First-principles data

At the HISS level, cubic ZrIrCoAl intermetallic (#216) shows a calculated band gap of 0.00 eV.

According to AM05, WPd2 (Immm) (+3% biaxial strain in the (001) plane, other dimensions held) has a calculated band gap of 0.00 eV.

According to HSE06, tetragonal Mg$_{4}$ZnO$_{5}$ (magnesium zinc oxide) (#139) has a calculated band gap of 4.64 eV.

According to HISS, rhombohedral LaScSe$_{2}$ (lanthanum scandium selenide) (#166) (cell parameters taken from YScSe$_{2}$) has a calculated band gap of 0.00 eV.

According to r²SCAN, orthorhombic K$_{2}$MgH$_{3}$F (#71) (at 6 GPa) has a calculated band gap of 4.38 eV.

According to HISS, hexagonal TaB$_{2}$ has a calculated band gap of 0.00 eV. When TaB2 (P6/mmm) is measured, the band gap is 0 eV (metallic, no gap).

At the LDA level, triclinic Sb$_{4}$SeS (#2) shows a calculated band gap of 0.00 eV.

At the N12 level, rhombohedral NiZn$_{5}$ intermetallic (#155) shows a calculated band gap of 0.00 eV.

According to r²SCAN, rhombohedral KAg$_{2}$YCl$_{6}$ (potassium silver yttrium chloride) (#148) has a calculated band gap of 3.77 eV.

At the LDA (VWN) level, orthorhombic KCaBr$_{3}$ (potassium calcium bromide) (#63) shows a calculated band gap of 4.05 eV.

According to HSE06, tetragonal Zr$_{2}$Si (zirconium silicide) (#140) (-0.8% (001) biaxial strain) has a calculated band gap of 0.00 eV. Measurements on unstrained Zr2Si (tetragonal, I4/mcm) find a band gap of 0 eV (metallic, no gap).

At the DSH level, tetragonal Na$_{2}$CdSnSe$_{4}$ (sodium cadmium tin selenide) (#82) shows a calculated band gap of 3.05 eV.

According to HSE06, tetragonal InGa$_{2}$P$_{2}$As (#119) (+1.2% (001) biaxial strain) has a calculated band gap of 1.52 eV.

According to HSE06, cubic LiYPtPb intermetallic (#216) has a calculated band gap of 0.68 eV.

According to HSE06, HfZr2SiO8 (I-42m) (at 5 GPa) has a calculated band gap of 5.81 eV.

At the rev-vdW-DF2 level, tetragonal Ni$_{4}$AuSn$_{3}$ intermetallic (#123) shows a calculated band gap of 0.00 eV.

According to r2SCAN+D3(BJ), rhombohedral LaIrH$_{6}$ (lanthanum iridium hydride) (#166) ((11$\bar{2}$0) in-plane biaxial strain of +2.4%, no out-of-plane cell relaxation) has a calculated band gap of 2.87 eV.

At the PBEsol level, orthorhombic Au$_{3}$Cu$_{5}$ intermetallic (#65) (-1.2% (001) biaxial strain) shows a calculated band gap of 0.00 eV.

According to HSE12s, trigonal Ga$_{2}$AlAs$_{3}$ (gallium aluminum arsenide) (#156) has a calculated band gap of 1.79 eV.

At the HSEsol+SOC level, trigonal Pb$_{7}$Ge$_{4}$Si (#156) (cell parameters taken from Sn$_{7}$Ge$_{4}$Si) shows a calculated band gap of 0.00 eV.

At the PBEsol+DMFT level, trigonal LaMnSbO$_{6}$ (#149) shows a calculated band gap of 2.85 eV.

According to PBEsol+DMFT, L12 VPt$_{3}$ (ε_[111] = -1%, uniaxial) has a calculated band gap of 0.00 eV.

According to HSE06, cubic Ca$_{2}$ScNbO$_{6}$ (calcium scandium niobium oxide) (#225) has a calculated band gap of 4.34 eV.

According to WC, cubic TiSiO$_{4}$ (#216) (-1.5% (001) biaxial strain) has a calculated band gap of 4.10 eV.

At the optPBE-vdW level, monoclinic CsRbCu$_{4}$V$_{2}$S$_{8}$ (#6) shows a calculated band gap of 1.11 eV.

At the HSEsol level, hexagonal YAuSi (yttrium gold silicide) (#186) shows a calculated band gap of 0.00 eV.

At the LDA level, chalcopyrite BeSnAs$_{2}$ shows a calculated band gap of 0.66 eV.

At the HSE06 level, tetragonal TiPt$_{6}$Pd intermetallic (#123) shows a calculated band gap of 0.00 eV.

According to HSE06+D3(BJ), monoclinic InGa$_{5}$Te$_{3}$Se$_{3}$ (#8) (ε_[010] = +2%, uniaxial) has a calculated band gap of 1.42 eV.

At the PBEsol level, tetragonal MgIn$_{2}$Te$_{4}$ (magnesium indium telluride) (#121) shows a calculated band gap of 0.67 eV.

At the PBEsol level, brownmillerite-type Sr$_{2}$In$_{2}$O$_{5}$ shows a calculated band gap of 1.00 eV.

According to PBEsol, tetragonal YCo$_{2}$P$_{2}$ (yttrium cobalt phosphide) (#139) ((100) in-plane biaxial strain of -2.4%, no out-of-plane cell relaxation) has a calculated band gap of 0.00 eV.